According to G0W0 from r2SCAN, HgZn2S3 in Fdd2 has an offset of the lowest direct bandgap above the fundamental bandgap in one-shot GW before excitonic corrections of 0.00 eV.